NaSrSb [F-43m] was studied in LDA (remark: doubtful), where its direction-averaged hole mass m_h (harmonic mean) equals 3.481 mₑ.
Within AM05, NaScS₂ [P3m1, #156] is found to have a direction-averaged hole mass m_h (harmonic mean) of 0.519 mₑ.